{"formula": "orthorhombic BrSSb", "sg": "Pnma, orthorhombic", "xc": "r2SCAN+D4", "maximum zone-center phonon frequency (no LO–TO splitting) [cm⁻¹]": 328, "position of the strongest Raman peak between 150 and 450 cm⁻¹ [cm⁻¹]": 323, "Raman scattering efficiency of the strongest peak in the 150–450 cm⁻¹ range [10⁻⁹ per cm and steradian]": 2982.5, "combined scattering efficiency of all Raman peaks from 150 to 450 cm⁻¹ (longitudinal optical phonons omitted) [10⁻⁹ per cm and steradian]": 5697.8, "Raman peak area ratio A(strongest, 150–450 cm⁻¹)/A(total above 50 cm⁻¹) for non-LO modes [%]": 23}
{"formula": "rhombohedral ordered SbI₁.₅Cl₁.₅", "sg": "R3, rhombohedral", "xc": "r2SCAN+rVV10", "maximum zone-center phonon frequency (no LO–TO splitting) [cm⁻¹]": 279, "position of the strongest Raman peak between 150 and 450 cm⁻¹ [cm⁻¹]": 171, "Raman scattering efficiency of the strongest peak in the 150–450 cm⁻¹ range [10⁻⁹ per cm and steradian]": 1833.1, "combined scattering efficiency of all Raman peaks from 150 to 450 cm⁻¹ (longitudinal optical phonons omitted) [10⁻⁹ per cm and steradian]": 3673.8, "Raman area ratio A_peak/A_total (strongest peak within 150–450 cm⁻¹ over full spectrum) [%]": 25}
{"formula": "orthorhombic ClISn", "sg": "Pnma, orthorhombic", "case": "window: 150 450", "xc": "r2SCAN+rVV10", "maximum zone-center phonon frequency (no LO–TO splitting) [cm⁻¹]": 193}
{"formula": "SbI3Cl8", "sg": "P-1", "xc": "r2SCAN+rVV10", "maximum zone-center phonon frequency (no LO–TO splitting) [cm⁻¹]": 358, "position of the strongest Raman peak between 150 and 450 cm⁻¹ [cm⁻¹]": 339, "Raman scattering efficiency of the strongest peak in the 150–450 cm⁻¹ range [10⁻⁹ per cm and steradian]": 2346.4, "combined scattering efficiency of all Raman peaks from 150 to 450 cm⁻¹ (longitudinal optical phonons omitted) [10⁻⁹ per cm and steradian]": 6111.5, "Raman area ratio A_peak/A_total (strongest peak within 150–450 cm⁻¹ over full spectrum) [%]": 22}